| compound | symmetry | system | method | result |
|---|---|---|---|---|
| NbPd | C2/m | (100) surface, 9.1 Å film | r2SCAN meta-GGA | ⟨d_NN⟩ 2.682 Å; slab thickness between the outermost nuclei 6.733 Å; minimum atomic pair distance r_min 2.676 Å |
| LiCNS | Pnma | neutral Li vacancy, simulation box of 32 atoms | r2SCAN meta-GGA | mean outward relaxation of the nearest neighbours around the defect 0.238 Å; max. displacement of host atoms 0.275 Å |